compound & symmetry & system & theory & remark & result \\
\hline
Hf3ZrGe4Sb4 & I4mm & at 1 GPa & PET-OMat-S (machine-learned potential) & - & volume 20.9 Å³/atom \\
Cl4 Cs2 I2 Te1 & I4/m & - & SevenNet-0+D3(BJ) (machine-learned potential) & doubtful: it relaxed to a cell whose proportions differ from the given one's by over 8% & bulk modulus 11 GPa \\
Hf2ZrTi3N6 & C2/m & - & HSE03+SOC & - & calculated band gap 0.00 eV \\
Cu1 P3 Pb2 & Imm2 & - & PET-OMAD-S (machine-learned potential) & - & volume 24.0 Å³/atom \\
B1 Nb1 S1 & R-3m & - & SCAN+rVV10 & - & volume 14.1 Å³/atom \\
Li1 Rb1 S2 Zn1 & C2/c & - & PET-OMat-S (machine-learned potential) & - & energy of formation -1.11 eV/atom \\
N1 Ta1 W1 & P31m & lattice parameters set to TaNbN values & r2SCAN & - & mean distance to the nearest neighbour 2.115 Å; mean distance from the W site to its 3 nearest neighbours 2.122 Å \\
AuS & C2/m & -2.25% biaxial strain in the (100) plane, other dimensions held & AM05 & - & calculated band gap 0.68 eV \\
As1 Ga5 In1 N5 & P3m1 & - & PET-OMat-S+D3(BJ) (machine-learned potential) & - & volume 13.7 Å³/atom \\
MoPt3 & P4/mmm & - & PBEsol & - & energy of formation -0.28 eV/atom \\
Zr2TaNb5S12 & P1 & - & r2SCAN & - & volume 21.5 Å³/atom \\
Ba3 O9 Pb1 Zr2 & P-3m1 & (0001)-plane biaxial strain: -0.75% & PBEsol & - & static permittivity 52.1 \\